[RPBE] an O vacancy near the interface of amorphous Al2O3 on ZnO(11-20), 2.3 Å into the ZnO from interface 1, total charge 0, reaction: the O vacancy + H2 → 2 H on its cations (remark: one path at one site in one model; not checked against measurements): energy of the initial state relative to the neutral site alone and H2 in the gas = 2.31 eV, energy of the final state relative to the neutral site alone and H2 in the gas = 1.46 eV
[PBEsol ΔSCF on r2SCAN+rVV10 geometries] clean β-Ga2O3(010) slab, Cl atom (bonded to 2 Ga of the surface) of reacted HfCl4 (split into Cl3Hf (on Ga and O) and Cl (on Ga)), θ = 0.73 nm⁻² (remark: its lab check passed, but had no case like this; the surface is metastable, as it has a lower form; other products may be lower): core-level Cl 2p3/2 binding energy (from the vacuum level of the adsorbate-free surface, calibrated to one measured line) = 205.62 eV
[optB88-vdW on rev-vdW-DF2 geometries] bare (111)-oriented gold surface, ordered monolayer of the phosphonic acid C6H2F5O3P (R-PO(OH)2 → RPO3H* + ½ H2, R = pentafluorophenyl), packing density 3.43 molecules/nm², 2 per supercell (remark: this kind of calculation missed its lab check; such changes were mostly too negative; noisy by about 0.05 eV; without the herringbone reconstruction): change in work function on coating = 0.74 eV
[DD-RSH-CAM] rutile TiO2 [P42/mnm], Pb on Ti's site: distance from the Pb atom to its nearest neighbour, O (charge 0) = 2.11 Å, displacement of the Pb atom from the lattice site (charge 0) = 0.00 Å, distance from the Pb atom to its nearest neighbour, O (charge -2) = 2.27 Å, displacement of the Pb atom from the lattice site (charge -2) = 0.01 Å
[PBEsol on r2SCAN geometries] bare Ru(0001), one impact of a neutral 50 eV Ar atom, incident along the normal, on a line that passes 0.77 Å from Ru at the top and 1.30 Å from Ru 2.0 Å below the top, slab at 0 K (remark: not checked against measurements; one trajectory, not a mean): lasting energy change (of the relaxed slab and whatever left it, at rest, over the untouched slab and the free projectile) = 4.18 eV
[LAK on r2SCAN geometries] a-GaZnO (Ga:Zn = 1:1), Ga atom (bonded to 4 O at 1.84 to 1.87 Å) (the higher in coupling of 2 such), quenched structure 7, no defects (remark: such values missed their lab check; a learned potential made the glass): quadrupole coupling C_Q of ⁷¹Ga = 15.8 MHz
[HSE06] zircon (O4SiZr), P_i center (remark: a lower state may be missing; the guest may have taken a host atom's site; this method missed its lab check): highest stable charge = 5 e
[rev-vdW-DF2] the reaction Mo(PF3)3* → Mo(PF3)2* + PF3* on Mo/Si-terminated tetragonal MoSi2(110) (remark: this method missed its lab check; a ligand is bound by another atom than usual; no saddle, and the path may rise further; the top lies below the separated reactants or products): energy of the proposed path's top above the adsorbed reactant = 0.11 eV
[rev-vdW-DF2] atomic Si adsorbed on Ni-terminated δ-Ni2Si(100) (axes b < a < c) precovered with 3.8 SiCl per nm², supercell area of 1.05 nm²: net Bader charge on the adsorbate = 0.22 e, work function change on adsorption = -0.03 eV, highest harmonic wavenumber of the adsorbate = 304 cm-1
[ωB97M-V//r2SCAN+rVV10] bulk GaF3 [R-3c], etch reaction GaF3(s) + PEt3(g) → GaF3(PEt3)(g) (remark: only r2SCAN+rVV10 has a lab check's verdict): overall reaction energy per atom removed = 0.91 eV
[rev-vdW-DF2] β-Si3N4(0001) with NH2 and NH coverages of 6.0 and 6.0 nm⁻², band of the wag of NH2 bonded to Hf and Si (the lower in wavenumber of 2 such; one mode per cell) at the reacting site before the step N-HfCl2(NH2)* + NH3 → N-HfCl(NH2)2* + HCl (earlier: HfCl4 binds at N-H and loses Cl as HCl, then NH3 replaces the grafted group's Cl with NH2, releasing HCl), 1.5 nm² surface cell (remark: such values missed their lab check in r2SCAN+rVV10): harmonic wavenumber = 846 cm-1
[HSE06 ΔSCF on r2SCAN+rVV10 geometries] InAs(110) (clean surface), C atom (in C6H18HfN3; bonded to 3 H and N; one of 6 alike) of the adsorbed product of the step Hf(NMe2)4 → Hf(NMe2)3* + NMe2*, θ = 0.64 nm⁻² (remark: its lab check passed, but had no case like this; the product may have lower forms): core-level C 1s binding energy (from the vacuum level of the adsorbate-free surface, calibrated to one measured line) = 290.34 eV